{"compound": "H diffusion along the Σ3(112)[1-10] symmetric tilt GB in fcc Cu", "method": "DFT (PBEsol)", "remark": "the same calculation in r2SCAN missed its lab check", "activation energy for diffusion along [1-10] (including any defect formation energy) [eV]": 0.18, "activation energy for diffusion along [11-1] (including any defect formation energy) [eV]": 0.49, "activation energy in the easiest direction minus the bulk value [eV]": -0.22, "Qgb − Qv + E_seg (minimum over directions, E_seg < 0 for segregation) [eV]": -0.29}
{"compound": "volume diffusion of germanium in rhodium", "method": "RPBE", "remark": "the same calculation in r2SCAN missed its lab check", "Qd, including any defect formation [eV]": 2.86}